Simulation summary

rev-vdW-DF2//r2SCAN+rVV10 predicts that the reaction O-H* + HBpin → O-B(pin)* + H2 (HBpin = pinacolborane) on amorphous SiO2 with a methylated surface, used as a model of SiOCH, having 2.8 Si-CH3 and 1.4 OH per square nanometer (supercell area of 1.45 nm²) (remark: r2SCAN+rVV10 missed its lab check on barriers; one patch of a glass that a learned potential made; the slab may have a lower form) has a surface reaction barrier starting from the adsorbed state of 1.68 eV and a transition-state energy referenced to the reactants at infinite separation of 0.97 eV.

HSE06-D3(BJ)//r2SCAN+rVV10 with a CCSD(T) cluster correction predicts that the etch step (*Si)SiHCl2 + H2O(g) → *SiH + SiHCl2(OH)(g) (H2O breaking the last Si-Si back bond) on slab of Si(111) whose top-layer atoms are each capped with one H (in-plane cell area of 1.15 nm²) (remark: r2SCAN+rVV10 missed its lab check on barriers) has an E_act (adsorbed reactants → TS) of 1.70 eV, a ΔE‡ measured from the separated reactants of 1.53 eV, a backward activation energy Ea,b (adsorbed products as reference) of 2.43 eV and an overall reaction barrier, taken as the greatest climb from any state to a later one on the energy profile including desorption of 1.70 eV.